First-principles data

## otherwise adsorbate-free Si(001)(2×1), band of the Ge-H stretch of GeH bonded to three Si (one mode per cell) at the reacting site before the step Cl* + H* → HCl(g) (at neighbouring atoms of two dimers in one row (Ge-Cl and Ge-H)), 2.4 nm² supercell
DFT (PBEsol) results
remark: not checked against measurements; rough, from few k-points
sum of the two in-plane components of the infrared intensity per cell: 9.5 km/mol

## intermetallic RuAl (#221), one B atom captured by the Al monovacancy, boron with 8 Ru and 6 Al in its coordination shell
PBEsol on rescaled r2SCAN geometries results
remark: not checked against measurements; the lone vacancy reconstructs, with one Ru atom moved from its own site to a site of Al
vacancy trapping energy of interstitial boron neglecting zero-point energy (positive when trapping is favorable): 2.76 eV
trapping energy of interstitial boron at the vacancy (positive if trapping is favourable, including r2SCAN zero-point energy): 2.85 eV

## the aqueous cleavage of the Si-C bond of Si(OSiH3)2(OH)-CH3 (a cluster model of a low-k organosilicate) by F⁻, 3 further explicit waters, etchant at 1 mol/L, associative path
ωB97M-V/C-PCM//B3LYP-D4 results
remark: this method missed its lab check
G(reactant complex) − G(separated reactants) at 25 °C: 26.5 kJ mol⁻¹
G_rel of the 1st TS (forming Si–F bond, 25 °C, zero at separated reactants): 52.9 kJ mol⁻¹
relative Gibbs energy of the intermediate adduct (25 °C, separated reactants taken as zero): 40.2 kJ mol⁻¹
G_rel(TS2) at 25 °C (Si–C bond rupture and H transfer, separated reactants = 0): 164.2 kJ mol⁻¹
ΔG of the product complex vs. separated reactants (25 °C): -57.1 kJ mol⁻¹

## amorphous In-Ga oxide (In:Ga = 3:1), O atom (bonded to 3 In and 1 Ga; 3.63 Å from the defect) at an O vacancy (charge 0; the missing O was bonded to 2 In and 1 Ga; nearest metals Ga at 1.6 Å, In at 2.0 Å, In at 2.6 Å, In at 2.9 Å and In at 3.7 Å)
LAK on r2SCAN geometries results
remark: such values missed their lab check; a learned potential made the glass
¹⁷O quadrupolar coupling constant C_Q: -2.23 MHz

## one additional C atom incorporated in an amorphous Ta2N matrix, in one cell, at the highest saddle of the easiest endless path, with nearby atoms Ta 1.99, Ta 2.12, Ta 2.21, Ta 2.30, Ta 2.31 Å away
DFT (r2SCAN) results
remark: a learned potential made the glass
q_Bader(C): -1.67 e
estimated carbon partial volume v_C: 10.8 Å^3
maximum host-atom displacement (N atom): 1.78 Å

## amorphous HfO2 with 6.7 OH per nm², O atom (in CO2; bonded to C; accepting an H bond from O) of reacted CO2 (turned into CHO3 (with OH from the slab, on Hf)), coverage 0.84 per nm²
HSE06 ΔSCF on r2SCAN+rVV10 geometries results
remark: not checked against measurements; one small patch, and a learned potential made the glass; other products may be lower
O 1s core-electron binding energy shift (ΔCEBE) relative to O bound to C in an isolated CO2 molecule: -5.55 eV

## Ge diffusion along the Σ7 (321)[-111] symmetric tilt grain boundary in fcc Au
DFT (PBEsol) results
remark: the same calculation in r2SCAN missed its lab check; may depend on the cell's width
Ge interstitial/interstitialcy migration energy, [-111] direction: 0.63 eV
Ge interstitial/interstitialcy migration energy, [1-45] direction: 0.82 eV

## reaction in which H3PO4 cleaves the Ti–N bond of Ti(OH)3-NH2, a model fragment of an oxidised titanium nitride surface, in an aqueous medium, 3 additional explicit water molecules, 1 M etchant, pathway in which the metal first binds the incoming group
ωB97M-V/SMD//B3LYP-D4 results
remark: this method missed its lab check; the change with temperature is unreliable; the metal has fewer neighbors than in many solids, so may react far more easily than its film; the metal may hold too few waters; ωB97M-V's barriers on metals are below measured ones
Gibbs free energy barrier at 80 °C (largest rise from the reactants or any preceding minimum): 37.5 kJ mol⁻¹
decadic logarithm of the Eyring–Polanyi rate per bond in s⁻¹ at 80 °C with etchant at 1 mol dm⁻³: 7.3
Gibbs free energy barrier at 160 °C (largest rise from the reactants or any preceding minimum): 35.7 kJ mol⁻¹
decadic logarithm of the Eyring–Polanyi rate per bond in s⁻¹ at 160 °C with etchant at 1 mol dm⁻³: 8.6

## HfCpNCl2 adsorbed on Hf/N-terminated HfN(100)
rev-vdW-DF2 results
remark: the program warned about an electronic state
longest intra-adsorbate C-C bond length: 1.44 Å
longest Hf–Cl bond in the adsorbed species: 2.94 Å
intra-adsorbate Hf–N bond length: 1.91 Å

## O interstitial in amorphous In-Ga-Zn-O (In:Ga:Zn = 3:2:1), at a site where it rests at charge 0 as a peroxide ion, with O bonded to Ga at 1.93 Å, In at 2.28 Å, and O bonded to In at 2.25 Å
hybrid DFT (HSE06) results
remark: a learned potential made the glass; not checked against measurements, and a related check on crystals missed; a single hole may be bound too weakly; one site in one model; includes a lasting rearrangement of the glass; a lower form of another sort isn't counted
(0/-) level's depth below the conduction band minimum: -0.21 eV
(0/-) level relative to the valence band maximum: 2.71 eV

## CuAu-ordered GaAlAs2 (#115), O interstitial defect (O_i), ordered alloy, chemical potentials referenced to the elemental phases
r2SCAN with HSE06 band edges results
remark: a lower state may be missing; not checked against measurements
formation energy with the Fermi level at midgap: -1.52 eV
most stable charge state with the Fermi level at midgap: 0.00 e

## pristine TiN(100), reaction Mo(PhEt)2 → C16H19Mo* + H* (by C-H scission, on the surface's metal atoms; Mo(PhEt)2 = bis(ethylbenzene)molybdenum), in-plane cell area 1.16 nm², pressure of the gas 10 Pa
transition-state theory on optB88-vdW//r2SCAN+rVV10 results
remark: r2SCAN+rVV10 missed its lab check on sticking probabilities; crowded by its periodic images
Arrhenius activation energy for reaction from the adsorbed state (250 °C): 1.07 eV
log10 of the forward rate constant from the adsorbed state (s⁻¹) at 250 °C: 2.1

## the first transition state in the aqueous cleavage of the Ga-Sb bond of Ga(OH)2(H2O)-SbH2 (a cluster model of GaSb) by HF, 3 further explicit waters, etchant at 1 mol/L, a path on which the metal first binds the new group; at this point: Ga-F forms, Ga-O breaks and 3 H transfers
B3LYP-D4/C-PCM results
d(Ga–Sb) for the bond to the leaving group: 2.630 Å
imag. freq. (abs. value): 86 1/cm
Ga···F distance for the bond being formed: 2.269 Å
angle of the bond being formed to the leaving-group bond: 89 deg

## polar Pca2₁ Hf0.5Zr0.5O2 with cation-site fractions of 6.25% Sc and 6.25% Ta, zero stress, single Hf14Zr14Sc2Ta2O64 SQS, homogeneous polarization switching via Pbcm, O ions crossing the cation planes
DFT (LDA) results
remark: not checked against measurements
ferroelectric switching energy barrier: 144.4 meV per formula unit
relative energy of the reversed state (initial state = 0, dopants not redistributed): 0.5 meV per formula unit
P_s = ΔP/2 along the c axis: 67.0 μC cm⁻²

## Ru2P (ruthenium phosphide) (#62)
optB88-vdW//rev-vdW-DF2 results
remark: not checked against measurements; has imaginary modes
formation energy (from solid Ru and black phosphorus): -0.33 eV atom⁻¹

## the gas-phase dissociation ScH → Sc + H
PBE0-D3(BJ)//ωB97X-D3(BJ) results
remark: not checked against measurements; a ground state's spin is unsure
energy required to break the bond at T = 0 K: 2.30 eV

## amorphous indium-zinc oxide (5:1 In:Zn), O atom (bonded to 3 In; 3.21 Å from the defect) at an O vacancy (charge 0; the missing O was bonded to 3 In; nearest metals In at 1.9 Å, In at 2.5 Å, In at 2.5 Å, In at 3.1 Å and In at 3.3 Å)
LAK on r2SCAN geometries results
remark: such values missed their lab check; a learned potential made the glass; it may ionize in a larger cell
¹⁷O quadrupolar coupling constant C_Q: 2.97 MHz

## additional sodium atom in the amorphous Y2Si2O7 matrix, q = +1, cell-to-cell mean
DD-PBE0 on r2SCAN geometries results
remark: not checked against measurements; a learned potential made the glass; a lower path may be missing
E_m for migration 10 Å away from the lowest-energy site: 2.64 eV

## gas-phase dissociation GaMe(SH)⁻ → Ga(SH) + CH3⁻
ωB97M-V//ωB97X-D3(BJ) results
remark: not checked against measurements
ΔE of dissociation at 0 K: 2.75 eV

## SiIN(C(CH3)(NCH(CH3)2))(CH(CH3)2)(ads) on Si-term. NiSi2(111)
RPBE//rev-vdW-DF2 results
remark: the same calculation in rev-vdW-DF2 missed its lab check
formation energy against CH4(g), NH3(g), SiH4(g), HI(g) and H2(g): 8.19 eV

## gas-phase reaction PtF → Pt + F
a collision-limit estimate on ωB97M-V//PBE0-D3(BJ) results
remark: not checked against measurements; spin-orbit coupling is treated only roughly; a ground state's spin is unsure
log₁₀ of the upper-bound high-pressure-limit rate coefficient in s⁻¹ at 200 °C: -18.6
log₁₀ of the upper-bound high-pressure-limit rate coefficient in s⁻¹ at 300 °C: -12.6
log₁₀ of the upper-bound high-pressure-limit rate coefficient in s⁻¹ at 400 °C: -8.5

## TiSi2 (titanium silicide) (#70), freestanding 0.41-nm-thick (010)-oriented thin film, cell axes a, b, c in order of increasing length, atomic layers: 6, termination: Si on both faces, unrelaxed outermost Si–Ti interlayer spacing: 0.72 Å, temperature: 300 K, transport direction: [10-1]
DFT (r2SCAN) results
remark: not checked against measurements; partly reconstructed from the ideal cut; very sensitive to the Fermi level
width-normalized ballistic conductance: 1.27 G₀/nm
ballistic conductance per unit area: 0.239 ×10¹⁵ S/m²
Sharvin conductance per unit area relative to the bulk value: 0.411
σ/σ_bulk (same constant τ): 0.172

## gaseous CrOCl3, name: trichlorooxochromium
B2GP-PLYP-D3(BJ)//ωB97X-D3(BJ) results
remark: not checked against measurements; spin-contaminated
VEA: 4.40 eV
adiabatic electron affinity EA_ad: 4.89 eV

## Os (#194), freestanding 1.73-nm-thick (0001)-oriented thin film, 8-layer slab
DFT (r2SCAN) results
N(E_F): 0.749 states/(eV atom)